{"formula": "RhNiYSi2", "sg": "I-4m2, tetragonal", "xc": "r2SCAN", "g(EF) [per eV per atom]": 0.45}
{"formula": "TaZr2", "sg": "C2/m, monoclinic", "xc": "r2SCAN", "elastic stiffness constant C46 [GPa]": 2.7}
{"formula": "Cr2CaF12", "sg": "P-1, triclinic", "xc": "HSE06", "size of the largest magnetic moment inside any chromium atomic sphere [μB]": 0.84}
{"formula": "BaScB2O6", "sg": "R-3, rhombohedral", "xc": "HSE06", "size of the largest magnetic moment inside any oxygen atomic sphere [μB]": 0.12}
{"formula": "La6MgIn5", "sg": "Cmmm", "xc": "r2SCAN", "Drude plasma frequency [eV]": 2.43, "r.m.s. Fermi speed [×10⁵ m/s]": 3.34, "bulk resistivity × electron mean free path [×10⁻¹⁶ Ω m²]": 32.6, "min. plasma freq. [eV]": 2.27, "maximum Drude plasma frequency [eV]": 2.58, "resistivity scaling figure of merit ρλ for the best axis [×10⁻¹⁶ Ω m²]": 30.3}
{"formula": "BaSn5Te6", "sg": "C2/m", "xc": "r2SCAN with spin–orbit coupling", "valence-band spin-splitting energy [meV]": 0.00, "spin-splitting parameter α of the valence band [eV Å]": 0.00, "CB spin splitting [meV]": 0.00, "spin-splitting strength α in the conduction band [eV Å]": 0.00}
{"formula": "Ag7Se2S2", "sg": "Cm, monoclinic", "xc": "r2SCAN", "average QTAIM charge of Ag [e]": 0.34, "average QTAIM charge of Se [e]": -0.50, "average QTAIM charge of S [e]": -0.70}
{"formula": "Ca2CuZn2As3", "sg": "P63/mmc", "xc": "r2SCAN", "shortest Cu–As bond length [Å]": 2.40, "shortest Zn–As bond length [Å]": 2.51, "shortest Ca–As bond length [Å]": 3.01}
{"formula": "Zn4Ru", "sg": "I4/m, tetragonal", "xc": "r2SCAN", "ruthenium 4d density of states at the Fermi energy per eV per ruthenium atom": 0.58, "zinc 3d density of states at the Fermi energy per eV per zinc atom": 0.007}
{"formula": "ZnWHf2", "sg": "P4/mmm, tetragonal", "xc": "r2SCAN", "reflectance at 450 nm [%]": 44, "reflectance at 550 nm [%]": 44, "reflectance at 633 nm [%]": 45, "reflectance at 650 nm [%]": 45}
{"formula": "CsPrHgSe3", "sg": "Cmcm", "xc": "r2SCAN+rVV10", "electron effective mass along [100] [m₀]": 0.25, "electron m* (∥ c) [m₀]": 0.25, "effective electron mass in the b direction [m₀]": 0.44}
{"formula": "CuBiCaS3", "sg": "P21/m, monoclinic", "xc": "r2SCAN", "electric field gradient Vzz at Ca [×10²¹ V/m²]": 0.71, "η of the EFG at Ca": 0.73, "magnitude of the Ca quadrupole coupling constant [MHz]": 0.698, "highest nuclear quadrupole resonance frequency of calcium [MHz]": 0.141, "electric field gradient Vzz at Bi [×10²¹ V/m²]": -12.6, "η of the EFG at Bi": 0.37}
{"formula": "melilite-type ZnBa2Ge2O7", "xc": "r2SCAN", "electric field gradient Vzz at Ba [×10²¹ V/m²]": -8.50, "η of the EFG at Ba": 0.61, "magnitude of the Ba quadrupole coupling constant [MHz]": 48.5, "highest nuclear quadrupole resonance frequency of barium [MHz]": 25.7, "electric field gradient Vzz at Zn [×10²¹ V/m²]": 4.37, "η of the EFG at Zn": 0.00}
{"formula": "ZnCu2Mg3", "sg": "P4/mmm, tetragonal", "xc": "r2SCAN", "G-modulus [GPa]": 35.8, "Young's modulus E [GPa]": 91.7, "Poisson's ratio": 0.28, "mass per unit volume [g/cm³]": 4.63, "modulus of hydrostatic compression [GPa]": 69.7, "A^U": 4.0}
{"formula": "Ca4Ag3Sn", "sg": "R-3m", "xc": "r2SCAN", "reflection dip wavelength λ_dip [nm]": 470, "minimum reflectance of the dip [%]": 36}
{"formula": "copper indium disulfide (CuInS2)", "sg": "Pnma, orthorhombic", "xc": "r2SCAN shifted to the HSE06 gap", "calculated absorption onset energy minus bandgap [eV]": 0.14, "energy at which direct absorption first reaches 10 per micrometre [eV]": 2.14, "direct-transition absorption coefficient α(589 nm) [per μm]": 9.0, "maximum theoretical PV efficiency for a 0.5-micrometer-thick absorber (direct absorption only) [%]": 29.4}